Simulation summary

* O<sub>11</sub>P<sub>2</sub>Te<sub>3</sub> (P2<sub>1</sub>/c): DFT-r2SCAN shear modulus μ 26.8 GPa, Young's modulus 64.9 GPa, Poisson ratio 0.21, crystallographic density D<sub>x</sub> 4.56 g/cm3, bulk modulus of elasticity 37.1 GPa, universal anisotropy index (5G_V/G<sub>R</sub> + K<sub>V</sub>/K<sub>R</sub> − 6) 2.2
* LaIrSb (Pnma): DFT-r2SCAN N(E<sub>F</sub>) 0.57 per eV per atom
* Ca<sub>4</sub>O<sub>20</sub>Si<sub>4</sub>SnTi<sub>3</sub> (P-1): DFT-r2SCAN Pugh ratio (K/G) 1.90, longitudinal elastic wave velocity (v<sub>l</sub>) 7.71 km/s, transverse sound velocity 4.29 km/s, v<sub>m</sub> 4.77 km/s, Debye characteristic temperature 626 K, minimum lattice thermal conductivity 1.8 W m⁻¹ K⁻¹
* Ir<sub>3</sub>LaMn<sub>2</sub> (P6/mmm): DFT-r2SCAN width of the hyperbolic frequency range 0.00 eV, absorptive part ε<sub>2</sub> of the interband dielectric function averaged from 800 to 2500 nm 48
* Cu3(PO4)2 (P21/c): DFT-r2SCAN splitting between the top valence band and the next same-spin band 0.04 eV
* BaGeIrSn<sub>2</sub> (I4mm): DFT-r2SCAN Ba 5d contribution to N(E<sub>F</sub>) in states per eV per Ba atom 0.28, Ir 5d contribution to N(E<sub>F</sub>) in states per eV per Ir atom 0.42, Sn 5s contribution to N(E<sub>F</sub>) in states per eV per Sn atom 0.073, Sn 5p contribution to N(E<sub>F</sub>) in states per eV per Sn atom 0.33, Ge 4s contribution to N(E<sub>F</sub>) in states per eV per Ge atom 0.032, Ge 4p contribution to N(E<sub>F</sub>) in states per eV per Ge atom 0.35
* GaIr<sub>2</sub> (P2/m): DFT-r2SCAN bulk elastic modulus 285 GPa
* HfSc<sub>4</sub>Zr<sub>3</sub> (C2/m): DFT-r2SCAN N(E<sub>F</sub>) 1.56 per eV per atom
* Mg4Ag5Au (C2/m): DFT-r2SCAN N(E<sub>F</sub>) 0.27 per eV per atom
* EuMnOsP<sub>2</sub> (I-4m2): DFT-r2SCAN average atomic basin volume of europium from Bader analysis 19.1 Å3, average atomic basin volume of manganese from Bader analysis 10.6 Å3, average atomic basin volume of osmium from Bader analysis 18.9 Å3, average atomic basin volume of phosphorus from Bader analysis 19.2 Å3
* MnCo3Ga4 (P4/mmm): DFT-r2SCAN average net Bader charge per Mn atom 0.29 e, average net Bader charge per Co atom -0.33 e, average net Bader charge per Ga atom 0.18 e
* AlBa<sub>4</sub>Bi<sub>8</sub> (Pmm2): r2SCAN+rVV10 plasma frequency 3.14 eV, Fermi velocity v<sub>F</sub> (rms) 5.10 ×10⁵ m/s, figure of merit ρ<sub>0λ</sub> 30.2 ×10⁻¹⁶ Ω m², lowest Drude plasma frequency 1.66 eV, maximum plasma energy ħω_p 3.77 eV, product of resistivity and electron mean free path along the most favourable axis 23.2 ×10⁻¹⁶ Ω m²
* In2VBr4 (Pbam): r2SCAN+U+rVV10 effective DOS N<sub>v</sub> (T = 300 K) 7.1e+18 per cm³, splitting between the top valence band and the next same-spin band 0.06 eV, ΔE to VB top of opposite spin 0.60 eV
* Cu8Ge2Si (Immm): DFT-r2SCAN CIELAB lightness 73, CIELAB a* (+ red, − green) 4, color parameter b* 0.00, CIELAB chroma 4
* Ga<sub>6</sub>ZnZr (Cmmm): DFT-r2SCAN n(Ga 4p) per atom summed over filled states 2.0, DOS-weighted average of E − E<sub>F</sub> over occupied Ga 4p states -3.98 eV
* I<sub>3</sub>O<sub>9</sub>Tl (R-3): r2SCAN with spin–orbit coupling valence-band spin splitting 0.00 meV, VB spin-splitting coefficient α 0.00 eV Å, conduction-band spin splitting 0.00 meV, SOC-induced spin-splitting parameter α (conduction band) 0.00 eV Å
* Ba<sub>2</sub>MoO<sub>5</sub> (I4mm): DFT-r2SCAN ΔE(VB1–VB2) 0.29 eV
* As<sub>2</sub>La<sub>2</sub>Mg (P4/mbm): r2SCAN+rVV10 reflectance at 450 nm 36 %, reflectance at 550 nm 42 %, reflectance at 633 nm 47 %, reflectance at 650 nm 47 %
* Ag<sub>3</sub>Al<sub>2</sub>Au<sub>3</sub> (P-62m): DFT-r2SCAN n(Ag 4d) per atom summed over filled states 9.9, DOS-weighted average of E − E<sub>F</sub> over occupied Ag 4d states -4.83 eV, n(Au 5d) per atom summed over filled states 9.7, DOS-weighted average of E − E<sub>F</sub> over occupied Au 5d states -5.43 eV, n(Al 3p) per atom summed over filled states 2.6, DOS-weighted average of E − E<sub>F</sub> over occupied Al 3p states -4.30 eV
* AsLiO<sub>5</sub>Ti (Pnma): DFT-r2SCAN average net Bader charge per Li atom 0.91 e, average net Bader charge per Ti atom 2.35 e, average net Bader charge per As atom 2.90 e, average net Bader charge per O atom -1.23 e
* C<sub>4</sub>H<sub>7</sub>NO<sub>4</sub> (P2<sub>1</sub>): r2SCAN+rVV10 electron effective mass m<sub>e</sub>* at 18° from c 2.9 mₑ, b-axis electron effective mass 3.0 mₑ, electron effective mass at 18° from the normal to the bc plane 10 mₑ
* Bi<sub>2</sub>Ga<sub>2</sub>Sn (I4/mmm): r2SCAN+rVV10 average atomic basin volume of gallium from Bader analysis 20.4 Å3, average atomic basin volume of tin from Bader analysis 26.9 Å3, average atomic basin volume of bismuth from Bader analysis 30.5 Å3
* Te<sub>2</sub>Y<sub>3</sub>Zn (Immm): r2SCAN+rVV10 (remark: metallic, and in good metals electrons carry most of the heat) Pugh ratio (K/G) 1.84, longitudinal elastic wave velocity (v<sub>l</sub>) 4.31 km/s, transverse sound velocity 2.42 km/s, v<sub>m</sub> 2.69 km/s, Debye characteristic temperature 265 K, minimum lattice thermal conductivity 0.56 W m⁻¹ K⁻¹
* BaSe<sub>8</sub>V<sub>6</sub> (R-3): DFT-r2SCAN average vanadium spin moment with its induced spin polarisation included 2.05 Bohr magnetons